r2SCAN shifted to the HSE06 gap predicts that TlBi2NpO8 [C2/m] has a refractive index at long wavelengths of 2.47, an electronic permittivity of 6.09, a refractive index at 589 nm of 3.22, a birefringence at long wavelengths of 0.321, a birefringence at 589 nm of 1.126 and an onset of direct absorption at 1 per μm of 2.12 eV. r2SCAN+rVV10 shifted to the HSE06 gap predicts that C18H16BNO4 [Cc] has a refractive index at long wavelengths of 1.76, an electronic permittivity of 3.11, a refractive index at 589 nm of 1.81, a birefringence at long wavelengths of 0.215, a birefringence at 589 nm of 0.241 and a Abbe number of 20. r2SCAN shifted to the HSE06 gap predicts that K2(N3)Cl [P4/mbm, No. 127] has a refractive index at long wavelengths of 1.68, an electronic permittivity of 2.83, a refractive index at 589 nm of 1.71, a birefringence at long wavelengths of 0.240, a birefringence at 589 nm of 0.266 and a Abbe number of 31. r2SCAN+U+rVV10 shifted to the HSE06 gap predicts that TiOF [Pmmn, No. 59] has a refractive index at long wavelengths of 1.89, an electronic permittivity of 3.57, a refractive index at 589 nm of 1.94, a birefringence at long wavelengths of 0.254, a birefringence at 589 nm of 0.299 and an onset of direct absorption at 1 per μm of 3.14 eV. r2SCAN shifted to the HSE06 gap with spin–orbit coupling predicts that the sodium bismuth indium oxide Na2BiInO4 [P2/m, No. 10] has a refractive index at long wavelengths of 2.16, an electronic permittivity of 4.66, a refractive index at 589 nm of 2.28, a birefringence at long wavelengths of 0.182, a birefringence at 589 nm of 0.209 and a Abbe number of 11. r2SCAN shifted to the HSE06 gap gives the potassium sodium copper fluoride KNa2CuF8 [P-1, No. 2] a refractive index at long wavelengths of 1.81, an electronic permittivity of 3.27, a birefringence at long wavelengths of 0.344, a birefringence at 589 nm of 1.788, an onset of direct absorption at 1 per μm of 1.99 eV and a calculated onset above band gap of 0.01 eV. r2SCAN+rVV10 shifted to the HSE06 gap gives C13H13NO3S [P-1, No. 2] a refractive index at long wavelengths of 1.76, an electronic permittivity of 3.09, a refractive index at 589 nm of 1.80, a birefringence at long wavelengths of 0.204, a birefringence at 589 nm of 0.230 and a Abbe number of 26. r2SCAN shifted to the HSE06 gap predicts that the potassium iridium oxide K3IrO3 [P63/mmc, No. 194] has a refractive index at long wavelengths of 1.78, an electronic permittivity of 3.18, a refractive index at 589 nm of 1.84, a birefringence at long wavelengths of 0.081, a birefringence at 589 nm of 0.073 and an onset of direct absorption at 1 per μm of 2.57 eV. r2SCAN shifted to the HSE06 gap predicts that Al2(HPO3)3 [P63/m] has a refractive index at long wavelengths of 1.57, an electronic permittivity of 2.47, a refractive index at 589 nm of 1.58, a birefringence at long wavelengths of 0.022, a birefringence at 589 nm of 0.022 and a Abbe number of 79. r2SCAN+U shifted to the HSE06 gap gives the bismuth manganese indium oxide BiMn2InO6 [R3, No. 146] a refractive index at long wavelengths of 3.00, an electronic permittivity of 9.01, a refractive index at 589 nm of 2.11, a birefringence at long wavelengths of 0.045, a birefringence at 589 nm of 0.328 and an onset of direct absorption at 1 per μm of 1.50 eV. r2SCAN+rVV10 shifted to the HSE06 gap predicts that BaP2 [C2/m] has a refractive index at long wavelengths of 3.55, an electronic permittivity of 12.6, a refractive index at 589 nm of 2.07, a birefringence at long wavelengths of 2.415, a birefringence at 589 nm of 1.125 and an onset of direct absorption at 1 per μm of 0.58 eV. r2SCAN shifted to the HSE06 gap predicts that argyrodite-type Ag8SiS6 [Pna21, No. 33] has a refractive index at long wavelengths of 2.69, an electronic permittivity of 7.23, a refractive index at 589 nm of 3.01, a birefringence at long wavelengths of 0.042, a birefringence at 589 nm of 0.040 and an onset of direct absorption at 1 per μm of 1.83 eV.